{"compound": "SnSi2Ge3N8", "space_group": "Pm", "method": "DFT-HSE06", "formation energy from the elements [eV/atom]": -0.33}
{"compound": "HfMo2Se2Te4", "space_group": "P-6m2", "method": "optB88-vdW", "remark": "doubtful: it includes the strain energy of another functional's geometry", "formation energy from the elements [eV/atom]": -0.53}
{"compound": "SrZnC2O6", "space_group": "No. 148", "method": "MACE-MPA-0 (machine-learned potential)", "formation energy from the elements [eV/atom]": -2.01}
{"compound": "Ti2GaAl3", "space_group": "R-3m", "method": "PET-MAD-S 1.6 (machine-learned potential)", "formation energy from the elements [eV/atom]": -0.39}
{"compound": "La2Au3Ag", "space_group": "No. 25", "method": "DFT-HSE06", "remark": "doubtful: it includes the strain energy of another functional's geometry", "formation energy from the elements [eV/atom]": -0.70}
{"compound": "InGa2Al2Sb5", "space_group": "No. 160", "method": "DFT-PBEsol", "formation energy from the elements [eV/atom]": -0.09}
{"compound": "Ta2Rh2In", "space_group": "No. 139", "method": "r2SCAN+SOC", "remark": "doubtful: it includes the strain energy of another functional's geometry", "formation energy from the elements [eV/atom]": -0.48}
{"compound": "Pb2HgSnSe4", "space_group": "P2/m", "method": "DFT (LDA)", "formation energy from the elements [eV/atom]": -0.37}
{"compound": "AlBiO4", "space_group": "No. 63", "method": "DFT-PBEsol", "formation energy from the elements [eV/atom]": -1.62}
{"compound": "BaMg2S3", "space_group": "No. 164", "method": "PET-MAD-S 1.6 (machine-learned potential)", "formation energy from the elements [eV/atom]": -1.84}
{"compound": "Ti4GeSiC2", "space_group": "No. 187", "method": "vdW-DF-C09", "remark": "doubtful: it includes the strain energy of another functional's geometry", "formation energy from the elements [eV/atom]": -0.94}
{"compound": "Bi4Te3S3", "space_group": "No. 31", "method": "DFT (LDA)", "formation energy from the elements [eV/atom]": -0.22}
{"compound": "Mg2CdZnSe4", "space_group": "No. 115", "method": "OFR2", "formation energy from the elements [eV/atom]": -1.00}
{"compound": "Al2PSb", "space_group": "No. 8", "method": "PET-OMAD-S (machine-learned potential)", "formation energy from the elements [eV/atom]": -0.30}
{"compound": "CaNbOsGa", "space_group": "No. 216", "method": "LAK", "formation energy from the elements [eV/atom]": -0.15}
{"compound": "CsLi2Sb", "space_group": "No. 59", "method": "SevenNet-0 (machine-learned potential)", "formation energy from the elements [eV/atom]": -0.56}